compound	case	functional	remark	average phonon-defect relaxation rate 1/τ at 2 THz, force-constant change only [ns⁻¹]	average phonon-defect relaxation rate 1/τ at 3 THz, force-constant change only [ns⁻¹]	average phonon-defect relaxation rate 1/τ at 4 THz, force-constant change only [ns⁻¹]	average phonon-defect relaxation rate 1/τ at 6 THz, force-constant change only [ns⁻¹]	average phonon-defect relaxation rate 1/τ at 8 THz, force-constant change only [ns⁻¹]	average phonon-defect relaxation rate 1/τ at 12 THz, force-constant change only [ns⁻¹]
4H-silicon carbide	Sb at the C position (Sb_{C}), 4H polytype, C(h) site, q = +1, no phonon-carrier scattering, defect concentration 1×10²⁰ cm⁻³	r2SCAN + T-matrix and Boltzmann transport	this method missed its lab check on dopants that give free carriers; the defect's scattering is probably a little low	0.088	0.46	1.6	13	160	89